formula & symmetry & functional & E_f [eV atom⁻¹] \\
\hline
YHfIn2 & P4/mmm, #123 & LDA & -0.33 \\